InGaZnO₄ in the amorphous state, In atom (neighbours O at 2.07, 2.09, 2.18, 2.23 and 2.59 Å; H at 1.83 Å; nearest metal Ga at 3.11 Å; 1.83 Å from the defect) at interstitial H (charge -1; as H on metal; nearest metals In at 1.8 Å, Zn at 2.0 Å, In at 2.2 Å, In at 2.7 Å and Zn at 2.8 Å) / r2SCAN (remark: such values missed their lab check, which had only other elements; a learned potential made the glass; usually not the lowest form at this charge; the sign means little, as η is near 1) / nuclear quadrupole interaction constant C_Q(¹¹⁵In): 283 MHz / η (EFG): 0.91
amorphous SiO₂ with 4.1 OH/nm², band of the Si-O stretch of OH bonded to Si (mixed with the motion of the slab's own bonds; bend of OH bonded to Si; one mode per cell) at the reacting site after the step O-H* + Si2Cl6 → O-Si(SiCl3)Cl2* + HCl (SiCl3 = trichlorosilyl), 1.5 nm² per periodic cell / r²SCAN+rVV10 (remark: not checked against measurements; one small patch, and a learned potential made the glass; the product may have lower forms; less sure, as it couples to atoms that were held) / out-of-plane IR intensity per cell: 3.0 km/mol